[r2SCAN+rVV10] molybdenum (111)/1L-GeSe contact (remark: the sheet didn't stay whole): spacing = 1.077 Å